DFT results

| compound | symmetry | system | functional | remark | quadrupole coupling eQVzz/h of ¹⁷O [MHz] | net spin on the atom (in its Voronoi cell) [electrons] |
|---|---|---|---|---|---|---|
| HfO2 | Pca21 | Y on Hf's site, charge +1, spin 1, about C1 symmetry, nucleus: O with 3 Hf at 2.13 to 2.27 Å and 1 O at 2.33 Å, with the most spin | r²SCAN on HSE06 geometries | a lower, rearranged state exists; the defect's images may have set the spin's place; the electron may be partly the host's own | -7.39 | 0.518 |